{"compound": "gas-phase reaction [B(SH)3]2 → 2 B(SH)3", "method": "ωB97M(2)//PBE0-D3(BJ)", "remark": "not checked against measurements; the dimer is a loose pair", "dissociation enthalpy at 298 K [kJ/mol]": 12.0}
{"compound": "the gas-phase reaction [Sc(NHMe)3]2 → 2 Sc(NHMe)3", "method": "CCSD(T)//PBE0-D3(BJ)", "remark": "not checked against measurements", "dissociation enthalpy at 298 K [kJ/mol]": 273.7}
{"compound": "gas-phase reaction [Cd(OEt)2]2 → 2 Cd(OEt)2", "method": "ωB97M-V//PBE0-D3(BJ)", "remark": "not checked against measurements", "dissociation enthalpy at 298 K [kJ/mol]": 161.9, "Gibbs energy of reaction at 298 K and 1 bar [kJ/mol]": 111, "Gibbs energy of reaction at 500 K and 1 bar [kJ/mol]": 73, "Gibbs energy of reaction at 700 K and 1 bar [kJ/mol]": 35}
{"compound": "gas-phase reaction [Ta(OMe)5]2 → 2 Ta(OMe)5", "method": "ωB97M-V//PBE0-D3(BJ)", "remark": "not checked against measurements", "dissociation enthalpy at 298 K [kJ/mol]": 161.9, "Gibbs energy of reaction at 298 K and 1 bar [kJ/mol]": 89, "Gibbs energy of reaction at 500 K and 1 bar [kJ/mol]": 41, "Gibbs energy of reaction at 700 K and 1 bar [kJ/mol]": -6}
{"compound": "gas-phase reaction [SbBr3]2 → 2 SbBr3", "method": "ωB97M(2)//PBE0-D3(BJ)", "remark": "not checked against measurements; the dimer is a loose pair", "dissociation enthalpy at 298 K [kJ/mol]": 28.0}
{"compound": "gas-phase reaction [ZnH(OH)]2 → 2 ZnH(OH)", "method": "r2SCAN-D4//PBE0-D3(BJ)", "remark": "not checked against measurements", "dissociation enthalpy at 298 K [kJ/mol]": 153.3}
{"compound": "gas-phase reaction [InMe2(OAc)]2 → 2 InMe2(OAc)", "method": "ωB97M-V//PBE0-D3(BJ)", "remark": "not checked against measurements", "dissociation enthalpy at 298 K [kJ/mol]": 90.9, "Gibbs energy of reaction at 298 K and 1 bar [kJ/mol]": 29, "Gibbs energy of reaction at 500 K and 1 bar [kJ/mol]": -15, "Gibbs energy of reaction at 700 K and 1 bar [kJ/mol]": -58}
{"compound": "gas-phase reaction [WF5]2 → 2 WF5", "method": "r2SCAN-D4//PBE0-D3(BJ)", "remark": "not checked against measurements; a ground state's spin is unsure", "dissociation enthalpy at 298 K [kJ/mol]": 143.1}
{"compound": "gas-phase reaction [ZnMeBr]2 → 2 ZnMeBr", "method": "CCSD(T)//PBE0-D3(BJ)", "remark": "not checked against measurements", "dissociation enthalpy at 298 K [kJ/mol]": 60.9}
{"compound": "gas-phase reaction Mo2Cl10 → 2 MoCl5", "method": "PBE0-D3(BJ)", "remark": "not checked against measurements; a ground state's spin is unsure", "dissociation enthalpy at 298 K [kJ/mol]": 57.4, "reaction entropy at 298 K and 1 bar [J/(mol K)]": 194}
{"compound": "gas-phase reaction [GaMe2(OiPr)]2 → 2 GaMe2(OiPr)", "method": "ωB97M(2)//PBE0-D3(BJ)", "remark": "not checked against measurements", "dissociation enthalpy at 298 K [kJ/mol]": 193.5}
{"compound": "gas-phase reaction [ZrCl4]2 → 2 ZrCl4", "method": "PBE0-D3(BJ)", "remark": "not checked against measurements", "dissociation enthalpy at 298 K [kJ/mol]": 39.1, "reaction entropy at 298 K and 1 bar [J/(mol K)]": 151}
{"compound": "gas-phase reaction [B(SiH3)3]2 → 2 B(SiH3)3", "method": "ωB97M-V//PBE0-D3(BJ)", "remark": "not checked against measurements", "dissociation enthalpy at 298 K [kJ/mol]": 224.9, "Gibbs energy of reaction at 298 K and 1 bar [kJ/mol]": 153, "Gibbs energy of reaction at 500 K and 1 bar [kJ/mol]": 106, "Gibbs energy of reaction at 700 K and 1 bar [kJ/mol]": 60}
{"compound": "the gas-phase reaction [BCl2(OiPr)]2 → 2 BCl2(OiPr)", "method": "r2SCAN-D4//PBE0-D3(BJ)", "remark": "not checked against measurements", "dissociation enthalpy at 298 K [kJ/mol]": 31.8}
{"compound": "the gas-phase reaction [HfH4]2 → 2 HfH4", "method": "r2SCAN-D4//PBE0-D3(BJ)", "remark": "not checked against measurements", "dissociation enthalpy at 298 K [kJ/mol]": 169.2}
{"compound": "gas-phase reaction [Rh(CO)4]2 → 2 Rh(CO)4", "method": "ωB97M(2)//PBE0-D3(BJ)", "remark": "not checked against measurements; far from the other functionals; the dimer is a loose pair", "dissociation enthalpy at 298 K [kJ/mol]": 197.5}
{"compound": "gas-phase reaction [Ga(OiPr)]2 → 2 Ga(OiPr)", "method": "PBE0-D3(BJ)", "remark": "not checked against measurements", "dissociation enthalpy at 298 K [kJ/mol]": 120.2, "reaction entropy at 298 K and 1 bar [J/(mol K)]": 203}
{"compound": "gas-phase reaction [La(SMe)3]2 → 2 La(SMe)3", "method": "ωB97M-V//PBE0-D3(BJ)", "remark": "not checked against measurements", "dissociation enthalpy at 298 K [kJ/mol]": 277.0, "Gibbs energy of reaction at 298 K and 1 bar [kJ/mol]": 220, "Gibbs energy of reaction at 500 K and 1 bar [kJ/mol]": 180, "Gibbs energy of reaction at 700 K and 1 bar [kJ/mol]": 142}
{"compound": "gas-phase reaction [NiCl2]2 → 2 NiCl2", "method": "PBE0-D3(BJ)", "remark": "not checked against measurements; a ground state's spin is unsure", "dissociation enthalpy at 298 K [kJ/mol]": 131.2, "reaction entropy at 298 K and 1 bar [J/(mol K)]": 146}
{"compound": "the gas-phase reaction [GaH2(NEt2)]2 → 2 GaH2(NEt2)", "method": "PBE0-D3(BJ)", "remark": "not checked against measurements", "dissociation enthalpy at 298 K [kJ/mol]": 189.8, "reaction entropy at 298 K and 1 bar [J/(mol K)]": 226}